Computed values

| formula | symmetry | theory | remark | enthalpy of formation [eV atom⁻¹] |
|---|---|---|---|---|
| tetragonal CuIn4Ni2 | No. 139 | DFT-r2SCAN | - | -0.06 |
| tetragonal ordered Sr0.75Ca0.25Br2 | No. 139 | SOGGA | - | -2.20 |
| monoclinic KAuO2 (potassium aurate) | No. 12 | PBEsol+D3(BJ) | - | -0.86 |
| In5Ga2N3As4 | R3m | DFT-r2SCAN | - | -0.02 |
| monoclinic Al3As2BN2 | No. 8 | DFT-HSE06 | - | -0.59 |
| tetragonal AgInSn2 | No. 123 | r2SCAN+SOC | - | 0.13 |
| orthorhombic ordered Zr0.5Ti0.5MoN2 | No. 47 | DFT-r2SCAN | - | -1.04 |
| AgHBrI | Pm | DFT (LDA) | doubtful: it includes the strain energy of another functional's geometry | -0.31 |
| tetragonal O4SbSc | No. 88 | DFT-r2SCAN | - | -2.46 |
| cubic IrNbTaTi | No. 216 | DFT-HSE06 | - | -0.57 |
| tetragonal Ag2HgSnTe4 | No. 121 | DFT-HSE06 | doubtful: it includes the strain energy of another functional's geometry | -0.25 |
| Cu2CdGeSe3Te | Cm | DFT-HSE06 | - | -0.42 |
| trigonal CGe2Si | No. 156 | DFT-r2SCAN | - | 0.44 |
| monoclinic ordered HfS1.5Se0.5 | No. 6 | DFT-r2SCAN | doubtful: it includes the strain energy of another functional's geometry | -1.76 |
| orthorhombic ordered Zr0.25Ti0.75B | No. 25 | DFT-HSE06 | doubtful: it includes the strain energy of another functional's geometry | -0.85 |
| monoclinic InKS | No. 11 | PET-OMat-S+D3(BJ) (machine-learned potential) | - | -0.79 |
| rhombohedral LaPd2Sn | No. 166 | SCAN+rVV10 | - | -0.90 |
| tetragonal AlGa2Hf | No. 139 | r2SCAN+SOC | - | -0.38 |
| rhombohedral Ca2Pd3Sn2 | No. 160 | DFT-PBEsol | - | -0.72 |
| monoclinic Ga4N3P | No. 8 | DFT-HSE06 | - | -0.31 |
| tetragonal BCo2Ga2La | No. 123 | OFR2 | doubtful: it includes the strain energy of another functional's geometry | -0.50 |
| trigonal MgSe2TeZn2 | No. 156 | DFT-PBEsol | - | -0.66 |
| monoclinic Al4TaTi3 | No. 5 | DFT-PBEsol | - | -0.29 |
| trigonal Be2PbTe4Zn | No. 156 | DFT-PBEsol | - | -0.22 |